{"formula": "C5Si4Ti", "sg": "I-4, no. 82", "xc": "DFT (r2SCAN)", "softest optical mode frequency at q = 0 (negative if unstable) [1/cm]": 297.6, "average lattice thermal conductivity at room temperature [W/m-K]": 125.5, "phonon thermal conductivity perpendicular to the c-axis at room temperature [W/m-K]": 123.9, "κL,c(300 K) [W/m-K]": 128.6, "direction-averaged lattice contribution to the thermal conductivity at room temperature with every element isotopically pure [W/m-K]": 136.1}
{"formula": "AlCo4Nb", "sg": "F-43m, no. 216", "case": "-1.5% uniaxial strain along [001]", "xc": "DFT (r2SCAN)", "softest optical mode frequency at q = 0 (negative if unstable) [1/cm]": 22.58}
{"formula": "Cr3Hf2Mn", "sg": "R-3m, no. 166", "case": "+1.2% uniaxial strain along [11-20]", "xc": "PET-OMat-S (machine-learned potential)", "softest optical mode frequency at q = 0 (negative if unstable) [1/cm]": 155.8}
{"formula": "γ-As2Rh2Sr", "case": "+3.6% uniaxial strain along [001], other dimensions held", "xc": "DFT (r2SCAN)", "softest optical mode frequency at q = 0 (negative if unstable) [1/cm]": 82.75}
{"formula": "Ca3F2Sn", "sg": "Cmcm, no. 63", "case": "+1.6% biaxial strain in the (001) plane, other dimensions held", "xc": "DFT (r2SCAN)", "softest optical mode frequency at q = 0 (negative if unstable) [1/cm]": 55.34}
{"formula": "CdAs2", "sg": "I4122", "case": "-1.6% uniaxial strain along [110]", "xc": "DFT-PBEsol", "softest optical mode frequency at q = 0 (negative if unstable) [1/cm]": 49.43, "average lattice thermal conductivity at room temperature [W/m-K]": 3.037, "phonon thermal conductivity perpendicular to the c-axis at room temperature [W/m-K]": 2.212, "κL,c(300 K) [W/m-K]": 4.687, "direction-averaged lattice contribution to the thermal conductivity at room temperature with every element isotopically pure [W/m-K]": 3.054}
{"formula": "GaPt7", "sg": "Fm-3m, no. 225", "xc": "GFN1-xTB (tight binding)", "softest optical mode frequency at q = 0 (negative if unstable) [1/cm]": 67.34}
{"formula": "F6In2MoNa", "sg": "Fm-3m, no. 225", "xc": "DFT (r2SCAN)", "softest optical mode frequency at q = 0 (negative if unstable) [1/cm]": -59.20}
{"formula": "Co2O3Sr", "sg": "Cmmm, no. 65", "xc": "CHGNet 0.3.0 (machine-learned potential)", "remark": "doubtful: it relaxed to a cell whose proportions differ from the given one's by over 8%", "softest optical mode frequency at q = 0 (negative if unstable) [1/cm]": 76.60}
{"formula": "S3Se3Sn2Zr", "sg": "P3m1, no. 156", "xc": "rVV10", "softest optical mode frequency at q = 0 (negative if unstable) [1/cm]": 22.08}
{"formula": "HgS3SeZn3", "sg": "R3m, no. 160", "xc": "hybrid DFT (HSE06)", "softest optical mode frequency at q = 0 (negative if unstable) [1/cm]": 31.10}
{"formula": "AsCd2I", "sg": "I-42d, no. 122", "case": "at 1 GPa", "xc": "CAM-B3LYP", "softest optical mode frequency at q = 0 (negative if unstable) [1/cm]": 30.39}
{"formula": "As2Ga5P3", "sg": "Cm, no. 8", "case": "at 1 GPa", "xc": "DFT-PBEsol", "softest optical mode frequency at q = 0 (negative if unstable) [1/cm]": 69.47}
{"formula": "Mo4TaTi3", "sg": "Pmmm, no. 47", "xc": "hybrid DFT (HSE06)", "softest optical mode frequency at q = 0 (negative if unstable) [1/cm]": 66.88}
{"formula": "C3Ge5", "sg": "R3m, no. 160", "xc": "DFT (r2SCAN)", "softest optical mode frequency at q = 0 (negative if unstable) [1/cm]": 53.00}
{"formula": "In2SSb2SeTe4", "sg": "P2/m, no. 10", "case": "on the lattice of Bi2Sb2SeSTe4", "xc": "rVV10", "softest optical mode frequency at q = 0 (negative if unstable) [1/cm]": -57.88}
{"formula": "AlNb2", "sg": "I4/mmm, no. 139", "xc": "DFT (r2SCAN)", "softest optical mode frequency at q = 0 (negative if unstable) [1/cm]": 174.5}
{"formula": "Sc2ZnGeN4", "sg": "I-4", "case": "+0.8% biaxial strain in the (110) plane", "xc": "DFT-PBEsol", "softest optical mode frequency at q = 0 (negative if unstable) [1/cm]": 169.8, "relative permittivity εr (electronic contribution, averaged over directions)": 6.675, "long-wavelength refractive index n∞ averaged over polarisation directions": 2.584}
{"formula": "AlGa2In2Sb5", "sg": "I-4m2, no. 119", "xc": "PET-OMat-S (machine-learned potential)", "softest optical mode frequency at q = 0 (negative if unstable) [1/cm]": 36.30, "average lattice thermal conductivity at room temperature [W/m-K]": 9.668, "phonon thermal conductivity perpendicular to the c-axis at room temperature [W/m-K]": 10.96, "direction-averaged lattice contribution to the thermal conductivity at room temperature with every element isotopically pure [W/m-K]": 9.740}
{"formula": "chalcopyrite beryllium silicon nitride", "case": "+1% biaxial strain in the (110) plane", "xc": "DFT-PBEsol", "softest optical mode frequency at q = 0 (negative if unstable) [1/cm]": 430.6, "average lattice thermal conductivity at room temperature [W/m-K]": 159.9, "phonon thermal conductivity perpendicular to the c-axis at room temperature [W/m-K]": 149.8, "κL,c(300 K) [W/m-K]": 180.1, "direction-averaged lattice contribution to the thermal conductivity at room temperature with every element isotopically pure [W/m-K]": 167.0}
{"formula": "Ca4N2HI", "sg": "R-3m", "xc": "DFT (r2SCAN)", "softest optical mode frequency at q = 0 (negative if unstable) [1/cm]": 64.26, "relative permittivity εr (electronic contribution, averaged over directions)": 5.061, "long-wavelength refractive index n∞ averaged over polarisation directions": 2.250, "birefringence (ne − no)": -0.013}
{"formula": "B2MgS3Se", "sg": "Cm, no. 8", "case": "+2.25% biaxial strain in the (100) plane, other dimensions held", "xc": "hybrid DFT (HSE06)", "softest optical mode frequency at q = 0 (negative if unstable) [1/cm]": 104.0}
{"formula": "Cd2O2PbS2Sr", "sg": "P3m1, no. 156", "case": "on the lattice of SrPbZn2O2S2", "xc": "rVV10", "softest optical mode frequency at q = 0 (negative if unstable) [1/cm]": 30.11}
{"formula": "BeNa2I3Br", "sg": "Cm", "xc": "SevenNet-l3i5 (machine-learned potential)", "softest optical mode frequency at q = 0 (negative if unstable) [1/cm]": 19.06}
{"formula": "BaGa2In2", "sg": "I4/mmm, no. 139", "case": "+3.6% biaxial strain in the (110) plane", "xc": "PET-MAD-S 1.6 (machine-learned potential)", "softest optical mode frequency at q = 0 (negative if unstable) [1/cm]": 59.08}
{"formula": "AgHfZn", "sg": "P4/nmm, no. 129", "xc": "PET-MAD-S 1.6 (machine-learned potential)", "softest optical mode frequency at q = 0 (negative if unstable) [1/cm]": 65.80}
{"formula": "SrMgAu2Ga2", "sg": "P-3m1", "xc": "SevenNet-0 (machine-learned potential)", "softest optical mode frequency at q = 0 (negative if unstable) [1/cm]": 35.01}
{"formula": "Ag2AlBa", "sg": "R-3m, no. 166", "xc": "DFT (LDA)", "softest optical mode frequency at q = 0 (negative if unstable) [1/cm]": 65.85}
{"formula": "Br6F3Lu2Y", "sg": "C2/m, no. 12", "case": "+1% uniaxial strain along [001]", "xc": "rVV10", "softest optical mode frequency at q = 0 (negative if unstable) [1/cm]": 39.61}
{"formula": "AlB3Ga2N2P4", "sg": "Cm, no. 8", "case": "+0.75% biaxial strain in the (001) plane", "xc": "DFT-PBEsol", "softest optical mode frequency at q = 0 (negative if unstable) [1/cm]": 79.84}
{"formula": "MgCdZnSe3", "sg": "Cm", "xc": "PET-OMAD-S (machine-learned potential)", "softest optical mode frequency at q = 0 (negative if unstable) [1/cm]": 47.77, "average lattice thermal conductivity at room temperature [W/m-K]": 5.423, "direction-averaged lattice contribution to the thermal conductivity at room temperature with every element isotopically pure [W/m-K]": 5.565}
{"formula": "CeMgSn", "sg": "I4/mmm, no. 139", "case": "+2% biaxial strain in the (100) plane", "xc": "DFT-PBEsol", "softest optical mode frequency at q = 0 (negative if unstable) [1/cm]": 58.76}